First-principles data

OsNbLi₂S₆ in No. 148 (pressure: 2 GPa) was studied in GGA-PBEsol, where its volumetric strain equals -2.808 %.

Within GGA-PBEsol, GaSc₄YN₆ in No. 99 (pressure: 6 GPa) is found to have a volumetric strain of -2.960 %.